Computed values

monoclinic C15H7N3S2 [P2_1/m]; r2SCAN+rVV10; C–H nearest-neighbor distance: 1.08 angstrom; C–N nearest-neighbor distance: 1.16 angstrom; nearest-neighbour C–C distance: 1.34 angstrom; C–S nearest-neighbor distance: 1.71 angstrom
monoclinic Cs1 Cu1 O8 S2 [C2/m]; r2SCAN; magnetic moment per atom: 0.0 μB/atom
tetragonal Ba1 Cu4 P2 Sb1 [P4/mmm]; r2SCAN; number of 5p electrons per antimony atom in filled states: 3.9; occupied Sb 5p band center relative to the Fermi level: -3.59 eV; number of 3p electrons per phosphorus atom in filled states: 4.4; occupied P 3p band center relative to the Fermi level: -3.17 eV
hexagonal S2 Zr1 [P6_3mc]; r2SCAN+rVV10; mean net atomic charge of Zr from Bader analysis: 2.19 e; mean net atomic charge of S from Bader analysis: -1.10 e